Computed values

compound & space group & functional & E$_{f}$ [eV per atom] \\
\hline
CsF$_{6}$FeMn & P4$_{1}$, no. 76 & r²SCAN & -2.88 \\